crystal  space group  system  method  remark  result
AuInBi  P63mc  (10-10) surface, 7.8 Å film  HSE  -  electronic density of states near the Fermi level (within about 0.2 eV) 0.376 states/eV per atom
CsRbOsO4  I-4  -  r²SCAN  -  enthalpy of formation -1.5 eV/atom
Pd4AgO8  C2/m  -  r2SCAN+rVV10  -  electronic density of states near the Fermi level (within about 0.4 eV) 0.524 states/eV per atom
CaSbO4  P-1  point defect S(O) (site 2 of 4), 1-in-16 replacement  HSE  -  computed largest eigenvalue gap in the neighborhood of the Fermi level 4.126 eV; computed energy separation between the highest filled and lowest empty states 4.126 eV
TiPd2Sn  I4/mmm  -  r2SCAN+D3(BJ)-ATM  -  enthalpy of formation -0.6 eV/atom
RbK5P2  P3m1  (11-20) surface, 5.7 Å film  HISS  -  computed minimum direct band gap 0.531 eV
Ni2GaSi  P4/mmm  -  HSE  -  electronic density of states near the Fermi level (within about 0.4 eV) 0.180 states/eV per atom
NbWCN  Cm  neutral W vacancy (site 2 of 2), 24-atom cell  r²SCAN  -  avg. 1NN radial relaxation around the defect (+ outward, − inward) 0.149 Å; max. displacement of host atoms 0.183 Å
InGa3As3Sb  R3m  point defect Cd(Ga) (site 1 of 3), 1-in-12 replacement  r2SCAN+D3(BJ)+SOC  -  electronic density of states near the Fermi level (within about 0.4 eV) 0.080 states/eV per atom
In3Ga2Te3Se2  I4/mmm  (100) surface plane, 6.2 Å slab  r²SCAN  -  electronic density of states near the Fermi level (within about 0.2 eV) 0.346 states/eV per atom
HfFeRhAl  F-43m  (110) surface plane, 10.8 Å slab  HSE  -  electronic density of states near the Fermi level (within about 0.2 eV) 0.181 states/eV per atom; spin polarization near the Fermi level 28.39 %; maximum local spin moment 2.592 μ_B
SnGe5  P2_1/m  (001) surface plane, 10.1-Å-thick slab passivated with hydrogen  HISS  doubtful: this k-mesh is coarse for a metal  IP 4.9 eV
ordered Mg0.5Zn0.5S  Pna2_1  -  r2SCAN+D3(BJ)  -  computed largest eigenvalue gap in the neighborhood of the Fermi level 3.569 eV; computed energy separation between the highest filled and lowest empty states 3.569 eV
SnGe2SSe5  Cm  -  r2SCAN+D3(BJ)  -  bulk modulus B 37 GPa
SrMg4Ge3  P4/mmm  Ba substituting for Sr, 1 in 4  HSE  doubtful: it includes the strain energy of another functional's geometry  substitution energy -0.3 eV
In3Ga2Sn2  C2/m  (100) surface, 10.2 Å film  HSE  -  vacuum work function 4.0 eV
Cu3Ga8Ge4  C2  -  HSE  -  computed bandgap energy 0.0 eV
Cu2ZnSiS3Se  Cm  (010) surface, 11.1 Å film  r2SCAN+D3(BJ)  doubtful: it includes the strain energy of another functional's geometry  E_surf 0.8 J/m^2
Ag3Br2Cl2  P-1  -  GGA-PBEsol  -  lowest optical-branch frequency at the BZ center (negative for an imaginary mode) 35.34 cm^-1
ZrVAg  P4/nmm  (100) surface plane, 10.7 Å slab  r²SCAN  -  E_surf 1.9 J/m^2
Rh6SnSb  Fm-3m  point defect In(Sn), 1-in-4 replacement  PBEsol+DMFT  -  maximum PM-phase persistent d-shell moment 0.089 μ_B; largest unscreened (instantaneous) d-shell local moment 1.234 μ_B
LaScO3 (lanthanum scandium oxide)  P2_1/m  -  GGA-PBEsol  without LO-TO splitting  highest optical phonon frequency at Γ 601 cm^-1
SrSnO3  Cmcm  (110) surface, 6.1 Å film  rigid-ion Morse (force field)  -  E_surf 1.5 J/m^2
Ba3MoO6  P21/c  Cs substituting for Ba (6-fold site), 1 in 12  optPBE-vdW  -  cell spin magnetic moment 1.001 μ_B; maximum local spin moment 0.301 μ_B